Simulation summary

According to HSEsol, AsK$_3$Na$_6$P$_2$ (Immm) (remark: doubtful: it includes the strain energy of another functional's geometry) has an energy of mixing from KNa2P and KNa2As in the Fm-3m structure of 1.175 meV/atom.